Computed values

| compound | space group | system | functional | remark | result |
|---|---|---|---|---|---|
| YNiCuSi2 | I-4m2 | (1 0 0) facet, d_slab = 11.8 Å | HSE03 | - | WF 4.3 eV |
| GaAlO3 | Cm | neutral Ga-on-Al antisite (site 1 of 3), 30-atom cell, from the pure elements | r2SCAN meta-GGA | - | energy of formation 3.3 eV |
| Cs2Cd2SPo2 | C2/m | - | HISS | - | theoretical lowest direct bandgap 1.997 eV; hole effective mass (harmonic mean over directions) 0.453 mₑ |
| Ti2FePtSb2 | I-42d | - | MACE-MPA-0 (machine-learned potential) | - | lowest zone-center optical phonon frequency (negative if imaginary) 90.17 cm^-1 |
| Ti4MnCu | P4/mmm | neutral titanium-on-copper antisite, 24-atom simulation cell | r2SCAN meta-GGA | - | mean radial displacement of the defect's first coordination shell (positive outward) 0.026 Å; maximum host-atom displacement 0.096 Å |
| TaO2 (tantalum dioxide) | P2_1/c | (0 0 1) facet, d_slab = 5.1 Å | DFT (PBEsol) | - | surface formation energy 1.0 J/m² |
| TiSi2C3 | Cm | - | DD-r²SCANH | - | theoretical widest gap in the density of states around E_F 2.387 eV; theoretical ε(lowest unoccupied) − ε(highest occupied) 2.387 eV |
| InGa3P3As | R3m | (11-20) facet, d_slab = 7.9 Å | HSE06 hybrid DFT | - | theoretical lowest direct bandgap 2.273 eV |
| SrAu2In | P63/mmc | (10-10) surface, 8.3 Å film | MACE-MPA-0 (machine-learned potential) | - | surface formation energy 0.7 J/m² |
| MgBiS2Br | C2/m | - | rMS-RPBEl | - | hole effective mass (harmonic mean over directions) 1.596 mₑ |
| Y3Pd12In | P4/mmm | yttrium-site scandium (site 2 of 2), 1 of 6 replaced | MACE-MPA-0 (machine-learned potential) | - | energy of substitution 0.1 eV |
| CaAl2Se4 | - | (100)-oriented slab, thickness ≈ 7 Å, indices referred to the ordered cell | r2SCAN meta-GGA | - | electron affinity 2.9 eV |
| orthorhombic zinc silicon nitride | - | zinc-site ruthenium, x_Ru = 25% | AM05 | doubtful: the moment doesn't fit the electron count, so bands are partly filled on this k-mesh | theoretical widest gap in the density of states around E_F 0.768 eV; theoretical ε(lowest unoccupied) − ε(highest occupied) 0.000 eV |
| InSiTe3 | - | silicon-site aluminum in a sheet, 1 of 6 replaced | r2SCAN meta-GGA | - | lattice constant a 7.115 Å; out-of-plane distance between the outermost atoms 3.861 Å; average distance from the dopant site to its 4 nearest neighbors 2.546 Å; relative change in area per atom -0.114 % |
| Zr2NbAg | - | (110) film, about 7 Å thick | DFT (PBEsol) | - | near-Fermi-level density of states (DOS, window half-width ≈ 0.2 eV) 1.415 states/eV per atom |
| Rb2LiVBr6 | P-3m1 | neutral Br vacancy, 30-atom cell | HSE06 hybrid DFT | - | net spin magnetic moment per cell 7 Bohr magnetons; largest local magnetic moment (spin contribution) 2.579 Bohr magnetons |
| WCr5 | C2/m | (100) surface, 8.6 Å film | r2SCAN meta-GGA | - | mean nearest-neighbour distance 2.386 Å; distance between the top and bottom atomic planes of the slab 7.043 Å; shortest interatomic contact 2.237 Å |
| Mg2PN3 | Cmc2_1 | magnesium-site yttrium, 1 of 16 replaced | r²SCAN+D3(BJ)-ATM | doubtful: differences from other cells or methods may come from unequal k-meshes, smearings or other settings | largest local magnetic moment (spin contribution) 0.222 Bohr magnetons |
| In6TeS2Se3 | Cm | two-dimensional crystal, 1L | rVV10 | - | theoretical lowest direct bandgap 1.215 eV |
| Cs2CdPb | Cmcm | K substituting for Cs, 6.25% K | DD-RSH-CAM | doubtful: the k-mesh, or the interpolation on it, may be too coarse | theoretical widest gap in the density of states around E_F 0.645 eV; theoretical ε(lowest unoccupied) − ε(highest occupied) 0.645 eV |
| Ag2Cu3 | P4/nmm | (0 0 1) facet, d_slab = 16.4 Å | r2SCAN meta-GGA | - | surface formation energy 1.0 J/m² |
| Cr4AlTe8 | F-43m | (001) surface, 16.6 Å film | HISS | doubtful: this k-mesh is coarse for a metal | WF 5.7 eV |
| Sc6IrCo5 | Cmmm | (0 1 0) facet, d_slab = 13.1 Å | SevenNet-0 (machine-learned potential) | - | surface formation energy 1.5 J/m² |
| Ti2WTa2C5 | R3m | neutral titanium-on-tungsten antisite, 40-atom simulation cell | v2-sregTM | - | near-Fermi-level density of states (DOS, window half-width ≈ 0.4 eV) 0.271 states/eV per atom |